DFT results

According to r2SCAN+rVV10, lanthanum-doped HfO₂, antipolar orthorhombic phase (Pbca), 12.5% of cation sites doped, 3.12% of oxygen sites vacant as compensation (εxx = εyy = +2% referred to the polar phase's (001) plane, this phase's own lowest-energy orientation, one SQS realization, Hf₂₈La₄O₆₂) has a mean Bader charge of La of 2.15 e, a mean Bader charge of Hf of 2.72 e and a mean Bader charge of O of -1.37 e. At the r2SCAN+rVV10 level, the tetragonal polymorph of Hf₀.₅Zr₀.₅O₂ (P42/nmc) with 6.25% of its cation sites taken by La and 6.25% by Ta (εxx = εyy = +2% referred to the polar phase's (001) plane, this phase's own lowest-energy orientation, one SQS realization, Hf₁₄Zr₁₄La₂Ta₂O₆₄) (remark: the tetragonal cell is distorted, and is tetragonal only on average) shows a mean Bader charge of La of 2.16 e, a mean Bader charge of Hf of 2.72 e, a mean Bader charge of Zr of 2.68 e, a mean Bader charge of Ta of 3.01 e and a mean Bader charge of O of -1.34 e.